First-principles data

Calculations on a C atom (bonded to H, N and 2 C; C-N 1.48 Å, C-C 1.52 to 1.53 Å) of intact adsorbed SiH3(NiPr2) on uncovered (0001) face of ruthenium (adsorption density 0.99 nm⁻²) with RPBE ΔSCF on r²SCAN+rVV10 geometries (remark: not checked against measurements; at best metastable, as a reacted form is lower) yield a core-level C 1s binding-energy shift (relative to C bonded to H, N and 2 C in gaseous SiH3(NiPr2), 1.47, 1.53 and 1.53 Å from its heavy neighbours, after adding the adsorbate-free surface's work function) of -1.08 eV.

Calculations on a C atom (bonded to 2 H and C, and to Ge of the surface; one of 2 alike) of intact adsorbed C2H4 on clean Ge(100)-p(2×2) with buckled dimers (adsorption density 0.78 nm⁻²) with HSE06 ΔSCF on r²SCAN+rVV10 geometries (remark: not checked against measurements) yield a core-level C 1s binding-energy shift (relative to C bonded to 2 H and C in gaseous C2H4) of -2.31 eV.